{"compound": "Cd3O4Zn(110)", "space_group": "Pmn21", "system": "outermost layer Cd, subsurface O and Cd, from the bulk band edges", "method": "DFT-r2SCAN", "electron affinity [eV]": 5.36}
{"compound": "O7Sc2Ti2(111)", "space_group": "C2/m", "system": "outermost layer O, subsurface O and Sc, from the bulk band edges", "method": "DFT-r2SCAN", "electron affinity [eV]": 2.89}